With PBEsol, we obtain for Al7PAs4Sb2 (R3m) a bulk modulus of 67 GPa.
Calculations on BiInK2I6 (R3, No. 146) with LC-ωPBE yield a calculated smallest direct gap of 7.107 eV.